Computed values

[GGA-PBE] In₂CS (space group P3m1), Ti_{In} center (4-fold site), biaxially strained by +1% in the ordered crystal's own (0001) plane, 1 out of 18 (remark: doubtful: it includes the strain energy of another functional's geometry): substitution energy = -1.03 eV
[r²SCAN] ordered AlP₀.₅As₀.₅ (space group P-4m2), Zn_{Al} center (next to 4 P), site fraction 1/16: substitution energy = 1.67 eV
[r²SCAN] SrZn₂P₂ (space group P-3m1), Au_{Zn} center, site fraction 1/12: substitution energy = 1.07 eV
[PBE+D3(BJ)] NbWSe₄ (space group P-6m2), In_{W} center, site fraction 1/4: substitution energy = 3.67 eV
[MACE-MPA-0 (machine-learned potential)] InAl₅N₆ (space group P31m), Zn_{Al} center (site 1 of 2), site fraction 1/15: substitution energy = 3.20 eV
[r²SCAN] SnGeSi (space group P3m1), As substituting for Ge (next to 1 Ge and 3 Sn), 1 in 8: substitution energy = 0.24 eV
[r2SCAN+rVV10] 6R-TaS2 (space group R3m), Se substituting for S (site 4 of 4), 1 in 16: substitution energy = 0.46 eV
[GGA-PBEsol] SrBi2O6 (space group P-31m), N substituting for O, 1 in 18: substitution energy = 4.53 eV
[r²SCAN] InGaO₃ (space group R32), F_{O} center (next to 2 Ga), site fraction 1/24 (remark: doubtful: it includes the strain energy of another functional's geometry): substitution energy = 0.43 eV
[PET-OMat-S (machine-learned potential)] Cu₂Al₃ (space group P-3m1), Pt_{Cu} center, site fraction 1/12: substitution energy = -2.19 eV
[PET-OMat-S (machine-learned potential)] β-SiC, Ga_{Si} center, site fraction 1/27: substitution energy = 2.25 eV
[PET-OMat-S (machine-learned potential)] ordered ZnS₀.₈Se₀.₂ (space group I-4), Ga_{Zn} center (next to 4 S), site fraction 1/15: substitution energy = 1.07 eV
[AM05] Al4C3 (space group C2/m), Pb substituting for Al (site 1 of 2), under +1.2% of biaxial strain in the (11-20) plane, 1 in 16 (remark: doubtful: it includes the strain energy of another functional's geometry): substitution energy = 5.16 eV
[GGA-PBE] InAlP2 (space group P3m1), Si substituting for Al, 1 in 9: substitution energy = 1.88 eV
[GGA-PBE] β-NaS (space group P63/mmc), P substituting for S, under +1% of biaxial strain in the (0001) plane, 1 in 16 (remark: doubtful: it includes the strain energy of another functional's geometry): substitution energy = 1.73 eV
[PET-OMat-S (machine-learned potential)] zinc-blende CdS (space group F-43m), Mg_{Cd} center, site fraction 1/16: substitution energy = -1.53 eV
[revPBE] HfOS (space group P2₁3), As_{S} center, site fraction 1/8 (remark: doubtful: it includes the strain energy of another functional's geometry): substitution energy = 3.09 eV
[PBE+D3] Sb2SeTe2 (space group R3m), Ge substituting for Sb (next to 3 Se and 3 Te), 1 in 14 (remark: doubtful: it includes the strain energy of another functional's geometry): substitution energy = 0.24 eV
[GGA-PBEsol] ordered W₀.₅Mo₀.₅O₃ (space group P4mm), W-site vanadium, site fraction 1/4: substitution energy = 1.59 eV
[GGA-PBEsol] ScZnAlO4 (space group R3m), Cu substituting for Zn, 1 in 4: substitution energy = 2.64 eV
[GGA-PBE] ordered Ge₀.₃Si₀.₇ (space group Cm), Ga_{Si} center (site 5 of 7), site fraction 1/21 (remark: doubtful: it includes the strain energy of another functional's geometry): substitution energy = 0.27 eV
[MACE-MPA-0 (machine-learned potential)] B19 TiPt (space group Pmma), Ag substituting for Pt, 1 in 16: substitution energy = 2.10 eV
[r²SCAN] sudburyite (PdSb) (space group P63/mmc), Zn substituting for Pd, 1 in 16 (remark: doubtful: it includes the strain energy of another functional's geometry): substitution energy = 0.86 eV
[r2SCAN+SOC] TiV₃Al₂C₂ (space group P3m1), Cd_{Al} center (next to 6 Al and 6 V), site fraction 1/8 (remark: doubtful: it includes the strain energy of another functional's geometry): substitution energy = 1.14 eV
[GGA-PBE] ZnSnO₃ (space group R3c), Ta_{Sn} center, site fraction 1/8 (remark: doubtful): substitution energy = -3.46 eV
[LDA] ordered CdSe₀.₅Te₀.₅ (space group P3m1), Sb_{Te} center, site fraction 1/9: substitution energy = 1.45 eV
[MACE-MPA-0 (machine-learned potential)] AuAg₉InSn (space group Pm), Mg_{Ag} center (next to 8 Ag, 2 Au and 2 Sn), site fraction 1/18 (remark: doubtful): substitution energy = -0.73 eV
[PBE+D3] InGaPAs (space group I2₁2₁2₁), Si_{As} center, site fraction 1/8 (remark: doubtful: it includes the strain energy of another functional's geometry): substitution energy = 1.45 eV
[rev-vdW-DF2] Mo4SSeTe6 (space group Pm), In substituting for Mo (site 1 of 4), 1 in 8 (remark: doubtful): substitution energy = 2.55 eV
[GGA-PBE] LaGd₃O₆ (space group Pm), As_{O} center (site 1 of 6), site fraction 1/18: substitution energy = 5.87 eV
[r²SCAN] LiPF₆ (space group R-3), Sb_{P} center, site fraction 1/4 (remark: doubtful: two programs disagree under PBEsol): substitution energy = 1.66 eV
[GGA-PBEsol] Hf7ZrCN7 (space group P1), Cl substituting for N (site 1 of 7), 1 in 14 (remark: doubtful): substitution energy = 3.91 eV